Computed values

According to r²SCAN+rVV10, SiC(110) (F-43m) on trigonal Ge2Sb2Te5(0001), fit 2 has an ideal work of separation (W_sep) of 0.571 J/m2, a minimum atom–atom distance between film and substrate of 2.17 Å and an interface dipole potential of 0.583 eV.

According to r²SCAN+rVV10, cubic YSe(100) on fcc Au(100) has an ideal work of separation (W_sep) of 2.24 J/m2, a minimum atom–atom distance between film and substrate of 3.03 Å and a ΔΦ (YSe relative to Au) of -2.59 eV.

At the r²SCAN+rVV10 with HSE06 band edges level, F-43m InP(111)B on P3121 Se(10-10) shows a ΔE_v (InP relative to Se) of -0.906 eV and a ΔE_c (InP relative to Se) of -1.10 eV.

At the r²SCAN+rVV10 level, cubic CaO(100) on cubic Si(111), fit 2 shows a minimum atom–atom distance between film and substrate of 1.77 Å.

According to r²SCAN+rVV10 with HSE06 band edges, a GaSe/PtTe2 heterobilayer has a ΔE_c (GaSe relative to PtTe2) of 0.532 eV.

At the r²SCAN+rVV10 with HSE06 band edges level, cubic CeO2(111)/rock-salt LiF(100) shows a ΔE_v (CeO2 relative to LiF) of 2.60 eV and a ΔE_c (CeO2 relative to LiF) of -5.77 eV.

According to r2SCAN meta-GGA, LiGeS2 (space group P-1) has a formation enthalpy of -0.8 eV atom⁻¹.

According to r²SCAN with HSE06 band edges, the W/InGaAs2(110) interface (remark: this method failed a lab check: a barrier's change between two contacts on one III–V crystal; this method failed a lab check: a barrier's change between two nitrides or other such compounds on Si or Ge) has an E_c − E_F at the interface of -0.205 eV and an E_F − E_v at the interface of 0.724 eV.

According to r²SCAN+rVV10, cubic Ar(100) on cubic NaF(100) has an ideal work of separation (W_sep) of 0.131 J/m2, a minimum atom–atom distance between film and substrate of 3.34 Å and an interface dipole potential of -0.105 eV.

According to r²SCAN+rVV10 with HSE06 band edges, a hexagonal Sm(0001) contact on hexagonal MoSe2(0001) (remark: this method failed a lab check: a barrier's change between two metals on one substrate; 4f levels left out) has an E_c − E_F at the interface of 0.471 eV and an E_F − E_v at the interface of 0.930 eV.

According to r²SCAN+rVV10 with HSE06 band edges, a hexagonal NbN(10-10) contact on cubic GaP(110) (remark: this method failed a lab check: a barrier's change between two metals on one substrate) has an E_c − E_F at the interface of 0.541 eV and an E_F − E_v at the interface of 1.67 eV.

At the r2SCAN meta-GGA level, Au3La on a-HfSiO4 (remark: a learned potential made the glass; this method failed a lab check: effective work function on HfO₂) shows an effective work function (EWF) of 3.90 eV.